Task: estimate the RS-DDH+SOC result for BaSrCdCl6 [Imm2].
Answer: calculated minimum direct band gap 5.604 eV

Q: What does MS-B86bl give for BaGe2Te3 [No. 164]?
A: The formation energy from the elements is -0.55 eV/atom.